Computed values

## Hf0.5Zr0.5O2 (Pca2₁) doped with Ce at 6.25% of the cation sublattice, (001) film at -2% biaxial strain, one quasi-random Hf15Zr15Ce2O64 cell
DFT-PBEsol results
remark: not checked against measurements
a-axis lattice parameter: 5.155 Å
unit-cell dimension along the b axis: 4.960 Å
lattice constant c: 5.157 Å